{"formula": "Y₂TiNi₃", "sg": "R3̄m", "xc": "r²SCAN", "net transport spin polarization along the majority-spin direction [%]": 0.00, "smallest unscreened plasma frequency for any polarisation direction [eV]": 3.68, "largest principal value of the plasma frequency tensor [eV]": 3.79, "resistivity–MFP product [10⁻¹⁶ Ω m²]": 12.6, "ρλ figure of merit along the optimum axis [10⁻¹⁶ Ω m²]": 12.0, "worst-axis ρλ product [10⁻¹⁶ Ω m²]": 13.8}